DFT results

Within rev-vdW-DF2, Ru(C6H6)(tmm) adsorbed on Ru(0001) precovered with 10.1 O per nm² (1.59 nm² cell, tmm: trimethylenemethane) is found to have a shortest C–Ru bond length between adsorbate and surface of 2.21 Å, a longest intra-adsorbate Ru-C bond length of 2.31 Å, a r_max(C–C), adsorbate-internal bonds of 1.48 Å and a C-H bond length of the adsorbed species of 1.15 Å.